{"compound": "tetragonal HfZrB2", "space_group": "#123", "method": "GGA-PBE", "formation energy [eV per atom]": -0.40}
{"compound": "trigonal WAsBr", "space_group": "#164", "method": "PBE+D3(BJ)", "volume [Å³ per atom]": 19.6}
{"compound": "cubic Fe15Co", "space_group": "#221", "system": "uniaxial strain ε = -1% along [001]", "method": "GGA-PBEsol", "density [g/cm³]": 8.534, "mean distance to the nearest neighbour [Å]": 2.418, "shortest distance from Fe to its first shell of neighbours [Å]": 2.417, "longest distance from Fe to its first shell of neighbours [Å]": 2.422, "mean transverse strain [%]": 0.326}
{"compound": "orthorhombic HfTa2ZrSi4", "space_group": "#25", "method": "GGA-PBEsol", "volume [Å³ per atom]": 16.6}